Calculated properties

According to r2SCAN+rVV10, I-covered Al(110) at a coverage of 4.4 I atoms/nm², starting from the clean surface (surface unit cell of 0.90 nm²) (remark: from a provisional projection) has a mean I-Al ICOHP for added I bonded to 2 Al of -3.07 eV and an ICOBI_avg (I–Al) for added I with 2 I–Al bonds of 0.53.